Calculated properties

Within transition-state theory on optB88-vdW//r2SCAN+rVV10, (2,4-dimethylpentadienyl)(ethylcyclopentadienyl)ruthenium adsorbed on a full inhibitor layer of acetic acid (bound by AcOH + NH2* → C2H3O2* + NH3; 4.3 per nm²), less one molecule per cell, on a-Si3N4 surface bearing 4.3 NH2 groups and 4.3 NH groups per nm² (1.16 nm² of surface per supercell) (remark: not checked against measurements; one patch of a glass that a learned potential made; the slab has a lower form; with estimated vibrations) is found to have a Arrhenius activation energy of molecular desorption (250 °C) of 1.15 eV, a log10 of the rate constant of molecular desorption in s⁻¹ (150 °C) of 5.2, a log10 of the rate constant of molecular desorption in s⁻¹ (250 °C) of 7.9 and a log10 of the rate constant of molecular desorption in s⁻¹ (350 °C) of 9.6.
Within LAK on r2SCAN geometries, an In atom (bonded to 4 O; to 5 O without the defect; 3.63 Å from the defect) at interstitial H (charge +1; as a hydroxyl; nearest metals Ga at 2.4 Å, In at 2.7 Å, Ga at 3.0 Å, Ga at 3.0 Å and In at 3.1 Å) in amorphous In-Ga oxide (In:Ga = 1:1) (remark: such values missed their lab check, which had only other elements; a learned potential made the glass; the sign means little, as η is near 1) is found to have a quadrupole coupling C_Q of ¹¹⁵In of -272 MHz.
Within r2SCAN+rVV10, a homoepitaxial Ru adatom on Ru(0001) (remark: functionals disagree on its spin) is found to have a distance to the nearest Ru atom (at the easiest hop's saddle) of 2.39 Å, a height above the clean surface's outermost atom (at the easiest hop's saddle) of 1.91 Å, a Bader charge (at the easiest hop's saddle) of 0.06 e and a magnitude of its Hirshfeld spin moment (at the easiest hop's saddle) of 2.10 μB.
Ruddlesden-Popper Sr5Ti4O13 ((001) film at +2% biaxial strain, space group Cmc21, the ideal Ruddlesden-Popper cell's axes a ≤ b) was studied in PBEsol (remark: not checked against measurements), where its lattice constant a equals 3.964 Å, its lattice constant b equals 3.964 Å, its lattice constant c equals 35.280 Å, its volume per formula unit equals 277.12 Å³ and its mean bond angle at the anions that join octahedra equals 170.9 degrees.
Substitutional copper on the zinc site (Cu(Zn)) in ZnO (charge 0, spin 1/2, about Cs symmetry, nucleus: O with 3 Zn at 1.96 to 1.97 Å and 1 Cu at 2.01 Å, 2.01 Å from the atom with the most spin) was studied in HSE06 (remark: its structure isn't quite that of the measured centre), where its isotropic ¹⁷O hyperfine coupling a equals -4.10 MHz, its axial ¹⁷O hyperfine coupling b (A∥ = a + 2b) equals -4.13 MHz, its quadrupole coupling eQVzz/h of ¹⁷O equals 0.62 MHz, its field-gradient asymmetry η equals 0.77, its net spin on the atom (in its Voronoi cell) equals 0.020 electrons and its net s spin on the atom (in its PAW sphere) equals 0.001 electrons.
Within rev-vdW-DF2, the conversion of surface-bound Al(CH3)3 and MoO2Br2 into surface-bound Al(CH3)3Br and MoO2Br on Mo(111) (remark: this method puts whole depositions too far uphill) is found to have a reaction energy (each species adsorbed separately) of 1.47 eV.
N on Ga's site in wurtzite GaN (P63mc) (net spin 0 μB at charge +2 and 1 μB at charge +1, in a metastable form at charge +1) was studied in HSE06 + one-dimensional multiphonon theory (remark: depends on where the coupling is taken; such values missed their lab check badly, and real capture can be far faster), where its direct multiphonon capture cross-section at 300 K (hole capture at charge +1) equals 2.8e-16 cm², its direct multiphonon capture cross-section at 150 K (hole capture at charge +1) equals 5.2e-17 cm², its direct multiphonon capture cross-section at 450 K (hole capture at charge +1) equals 6.2e-16 cm², its direct multiphonon capture coefficient at 300 K (hole capture at charge +1) equals 2.8e-09 cm³/s and its activation energy of the capture cross-section near 300 K (hole capture at charge +1) equals 0.05 eV.
charge-compensated Ta-doped monoclinic ZrO2 (P21/c) with Ta on 12.5% of the metal sites and metal vacancies on 3.12% of the metal sites (σ = 0, single SQS configuration, Zr27Ta4O64) was studied in LDA (remark: not checked against measurements), where its mean optical permittivity equals 5.35.
Within HSE06 ΔSCF on r2SCAN geometries, an O atom (neighbours Ga at 1.85 Å (which has 4 O), Zn at 1.91 Å (4 O), Zn at 2.05 Å (5 O), Zn at 2.08 Å (5 O)) in amorphous phase of In-Ga-Zn-O with 2:1:2 cation stoichiometry (defect-free, melt-quenched sample 3) (remark: not checked against measurements; a learned potential made the glass) is found to have a core-level O 1s binding-energy shift (relative to its element's mean in the defect-free film) of 0.25 eV.
Within RPBE//r2SCAN+rVV10, the reaction Si2H6(g) → Si2H5* + H* (dissociative adsorption; Si2H5 goes to the Ge atom and H to the Si atom) at the two atoms of one dimer (bare Si and bare Ge) on bare silicon (001) wafer surface, 2×1 reconstructed (slab model with a 2.36 nm² lateral cell) (remark: r2SCAN+rVV10 missed its lab check on barriers) is found to have an activation barrier (from the adsorbed state) of 0.34 eV, a transition-state energy (relative to the separated reactants) of 0.45 eV, a reverse barrier of 1.66 eV and an overall barrier (largest rise from any state to a later one) of 0.45 eV.
a-InGaZnO (In:Ga:Zn = 2:3:1) with one O atom replaced by Cl was studied in r2SCAN (remark: a learned potential made the glass; not checked against measurements; the sites that gave a value needn't be typical), where its standard deviation over sites of the reaction energy of filling the O vacancy (from ½Cl2, charge 0 when empty and +1 when filled, Fermi level at the conduction band minimum) equals 0.66 eV and its standard deviation over sites of the reaction energy of filling the O vacancy (from ½Cl2, charge +2 when empty and +1 when filled, Fermi level at the conduction band minimum) equals 0.52 eV.
The oxygen–gallium complex (O(i)–Ga(Zn)) in monoclinic InGaZnO4 (P2/m, monoclinic) (Ga and Zn ordered in rows, charge 0, spin 1/2, about C1 symmetry, nucleus: In with 6 O at 2.15 to 2.23 Å, 3.49 Å from the atom with the most spin) was studied in r2SCAN on HSE06 geometries (remark: this charge is never the stable one), where its quadrupole coupling eQVzz/h of ¹¹⁵In equals 139 MHz and its net spin on the atom (in its Voronoi cell) equals 0.000 electrons.